DFT results

Sn3Si2CGe4 (100) in No. 44, 8.0 Å thick film
functional: r²SCAN
work function: 4.59 eV

BeNaSb in No. 194, neutral Sb vacancy, 24-atom simulation cell, -1.6% equibiaxial strain parallel to (0001)
functional: r2SCAN+D4
largest spin moment on one atom: 0.072 μB

In2CdO4 in No. 141, N incorporated on the O sublattice, 1-in-16 replacement
functional: PBEsol+D3
net spin moment of the cell: 1 μB
largest spin moment on one atom: 0.592 μB

AgCu5I6 in Pm
functional: SevenNet-0 (machine-learned potential)
shear modulus (Hill average): 10.64 GPa
Young's modulus (Hill average): 29.20 GPa

CrCsS2 in No. 166, Sb incorporated on the S sublattice, 1-in-14 replacement
functional: r²SCAN
remark: doubtful
lattice constant c: 23.21 Å
mean distance from the doped site to its 3 nearest neighbours: 2.655 Å

Be4TiV in F-43m
functional: revPBE
density of states within about 0.4 eV of the Fermi level: 0.569 states/eV per atom
spin polarisation near the Fermi level: -38.37 %
largest spin moment on one atom: 1.420 μB

MnCaF4 in No. 140
functional: HSEsol
calculated widest gap near the Fermi level: 4.959 eV
calculated gap between filled and empty levels: 4.959 eV
largest spin moment on one atom: 4.240 μB

Cd2P3I in C2/c, (001) surface, 7.4 Å film
functional: PBE+D3(BJ)
electron affinity: 4.52 eV